CsRbCd2F6 (P4/mmm) was studied in r²SCAN, where its electron DOS mass m_de equals 0.44 mₑ, its N_C (300 K) equals 7.2e+18 per cm³, its spacing of the two lowest CBs equals 2.15 eV, its effective mass of holes equals 1.1 mₑ, its hole DOS mass m_dh equals 6.3 mₑ and its 300 K effective density of valence-band states N_V equals 4e+20 per cm³.